Simulation summary

1. SrLa2Cu6, (10-10) film, about 13 Å thick ({11-20} on the underlying hexagonal axes), with Li for the outermost Cu: HISS density of states within about 0.2 eV of the Fermi level 0.537 states/eV per atom, spin polarisation near the Fermi level 7.96 %, largest spin moment on one atom 0.192 μB
2. La6 Ru1 Sn2 (space group P6̄2m, hexagonal), (101̄0) slab, 21.8 Å thin film: r2SCAN density of states within about 0.2 eV of the Fermi level 1.023 states/eV per atom
3. Ge1 Hf1 Ir1 (space group P6₃mc, hexagonal), (101̄0) slab, 11.0 Å thin film: r2SCAN (remark: doubtful: the cells may differ in a second way, such as a distortion that only some of them made, so their differences needn't come from the stated change) density of states within about 0.2 eV of the Fermi level 0.576 states/eV per atom
4. In1 Mg2 Pt1 Sr1 (space group I4mm, tetragonal), (100) slab, 6.6 Å thin film: r2SCAN+SOC density of states within about 0.2 eV of the Fermi level 0.559 states/eV per atom